{"formula": "ilmenite sodium antimonate", "sg": "R-3", "xc": "r2SCAN", "net moment [μB per atom]": 0.00}
{"formula": "Cs3F6Tl", "sg": "Fm-3m", "xc": "r2SCAN", "net moment [μB per atom]": 0.00}
{"formula": "NaO8Pa3", "sg": "Pm", "xc": "r2SCAN+rVV10", "net moment [μB per atom]": 0.00}
{"formula": "Br2CsF", "sg": "P4/mmm", "xc": "r2SCAN+rVV10", "net moment [μB per atom]": 0.00}
{"formula": "B5BaGa4", "sg": "P4/mmm", "xc": "r2SCAN", "net moment [μB per atom]": 0.00}
{"formula": "zirconium monochloride", "sg": "P-3m1", "xc": "r2SCAN+rVV10", "remark": "the magnetic order is undecided", "net moment [μB per atom]": 0.07}
{"formula": "Au4Ba5Te3", "sg": "P-3m1", "xc": "r2SCAN+rVV10", "net moment [μB per atom]": 0.00}
{"formula": "LiSb2Y", "sg": "P4/nmm", "xc": "r2SCAN+rVV10", "net moment [μB per atom]": 0.00}
{"formula": "Hf2InN3", "sg": "R-3m", "xc": "r2SCAN+rVV10", "net moment [μB per atom]": 0.00}
{"formula": "Li2O6TeTi", "sg": "Pnn2", "xc": "r2SCAN+rVV10", "net moment [μB per atom]": 0.00}
{"formula": "K3NbSe4", "sg": "I-43m", "xc": "r2SCAN", "net moment [μB per atom]": 0.00}
{"formula": "Br2PbSe6", "sg": "C2/m", "xc": "r2SCAN+rVV10", "net moment [μB per atom]": 0.00}
{"formula": "hexagonal Laves phase zirconium dialuminide", "xc": "PBE", "net moment [μB per atom]": 0.00}
{"formula": "SnTeU", "sg": "P4/nmm", "xc": "PBEsol", "net moment [μB per atom]": 0.00}
{"formula": "NbOZr3", "sg": "Pm-3m", "xc": "r2SCAN", "net moment [μB per atom]": 0.00}
{"formula": "Tl2IF", "sg": "R-3m", "xc": "r2SCAN+rVV10", "net moment [μB per atom]": 0.00}
{"formula": "AgCdSb", "sg": "F-43m", "xc": "r2SCAN+rVV10", "net moment [μB per atom]": 0.00}
{"formula": "Dy2CuP2", "sg": "P63/mmc", "xc": "r2SCAN", "remark": "4f moments left out", "net moment [μB per atom]": 0.00}
{"formula": "InLaMo2O8", "sg": "P4/nnc", "xc": "r2SCAN", "net moment [μB per atom]": 0.00}
{"formula": "NbPtSn", "sg": "P63mc", "xc": "r2SCAN", "net moment [μB per atom]": 0.00}
{"formula": "BeHCO", "sg": "P-3m1", "xc": "optB86b-vdW", "net moment [μB per atom]": 0.00}
{"formula": "Ca2InS3", "sg": "I4/mmm", "xc": "r2SCAN+rVV10", "net moment [μB per atom]": 0.00}
{"formula": "Li3MgCd2As3", "sg": "I-4m2", "xc": "r2SCAN+rVV10", "net moment [μB per atom]": 0.00}
{"formula": "Zn2Al", "sg": "Cmmm", "xc": "r2SCAN", "net moment [μB per atom]": 0.00}